Calculated properties

trigonal Mo1 S3 Se1 W1 in P3m1, #156, -1.6% (0001) biaxial strain by HSE06@PBE => theoretical energy gap 1.08 eV
hexagonal Al1 C1 Nb1 Ti1 in P-6m2, #187, -1% (0001) biaxial strain by PW91 => theoretical energy gap 0.00 eV
tetragonal Mg1 Pb1 S2 in I4/mcm, #140 by HSE06 => theoretical energy gap 0.45 eV
hexagonal silver(I) chloride (AgCl) in P63mc, #186 by PBE => theoretical energy gap 1.20 eV [expt.: AgCl (Fm-3m): band gap = 3.33 eV]
K2PtCl6-type rubidium hexachlorotitanate(IV), at the lattice parameters of K2TiCl6 by PBEsol => theoretical energy gap 2.07 eV
trigonal As1 Ga1 In2 P2 in P3m1, #156 by HSE03 => theoretical energy gap 0.65 eV
rhombohedral Al2 La1 O6 Y1 in R32, #155, uniaxial strain ∥ [0001]: -2% by PBE => theoretical energy gap 4.54 eV
orthorhombic magnesium cobaltite (MgCo2O4) in Pmmn, #59, -3.6% biaxial (100) strain at constant perpendicular cell length by PBE => theoretical energy gap 0.62 eV
NiAs-type nickel monotelluride, +1% (0001) biaxial strain by PBEsol => theoretical energy gap 0.00 eV
cubic strontium hafnium oxide, uniaxial strain ∥ [110]: +1.6% by GW (G0W0 from PBEsol) => theoretical energy gap 5.38 eV [expt.: unstrained SrHfO3 (cubic perovskite, Pm-3m): band gap = 6.1 eV]
GaIn3As2Sb2 in P3m1 by LDA (VWN) => theoretical energy gap 0.00 eV
Au1 H1 O2, 2D sheet, uniaxial strain εxx = -0.75%, x ∥ shortest lattice vector by PBE0@PBE => theoretical energy gap 3.85 eV
cubic Ge1 Hf1 Ni1 in F-43m, #216, -2% (001) biaxial strain by HSE06 => theoretical energy gap 0.68 eV
tetragonal O4 V1 W1 in I-4m2, #119 by r2SCAN => theoretical energy gap 0.00 eV
K2PtH6 in Fm-3m by vdW-DF => theoretical energy gap 4.06 eV
GaAlAs2 in P3m1 by LDA => theoretical energy gap 0.59 eV